With r2SCAN+rVV10 with HSE06 band edges, we obtain for a SiH/WSi2N4 heterobilayer a conduction band step from WSi2N4 to SiH of 0.276 eV.
With r2SCAN+rVV10 with HSE06 band edges, we obtain for a HfSSe/WTeS heterobilayer a conduction band step from WTeS to HfSSe of -0.402 eV.
With r2SCAN+rVV10 with HSE06 band edges, we obtain for a MoSe2/In2Se3-oct heterobilayer a conduction band step from In2Se3-oct to MoSe2 of 1.406 eV.
Calculations on WSi2N4 on SnS2 with r2SCAN+rVV10 with HSE06 band edges yield a conduction band step from SnS2 to WSi2N4 of 1.961 eV.
With r2SCAN+rVV10 with HSE06 band edges, we obtain for a Mo0.75W0.25S2/PtSeTe heterobilayer a conduction band step from PtSeTe to Mo0.75W0.25S2 of -0.315 eV.
With r2SCAN+rVV10 with HSE06 band edges, we obtain for a WSTe/WSeS heterobilayer a conduction band step from WSeS to WSTe of 0.966 eV.
Calculations on a PtSeTe/WTeSe heterobilayer with r2SCAN+rVV10 with HSE06 band edges yield a conduction band step from WTeSe to PtSeTe of 0.160 eV.
Calculations on a MoSe2/HfNCl heterobilayer with r2SCAN+rVV10 with HSE06 band edges yield a conduction band step from HfNCl to MoSe2 of 0.307 eV.
With r2SCAN+rVV10 with HSE06 band edges, we obtain for a Mo0.25W0.75S2/WS2 heterobilayer a conduction band step from WS2 to Mo0.25W0.75S2 of -0.101 eV.
With r2SCAN+rVV10 with HSE06 band edges, we obtain for a SnSe2/SnS heterobilayer (remark: unreliable, as it has next to no gap) a conduction band step from SnS to SnSe2 of -1.491 eV.
With r2SCAN+rVV10 with HSE06 band edges, we obtain for a HfS2/Cu2WS4 heterobilayer a conduction band step from Cu2WS4 to HfS2 of -0.981 eV.
With r2SCAN+rVV10 with HSE06 band edges, we obtain for a MgPSe3/MoSi2N4 heterobilayer a conduction band step from MoSi2N4 to MgPSe3 of 0.047 eV.